α-Nb2C in #62 by DFT (PBEsol) => heat of formation -0.6 eV atom⁻¹ [expt.: Nb2C (Mo2C type, hexagonal, P63/mmc): formation enthalpy -190 kJ/mol (298 K)]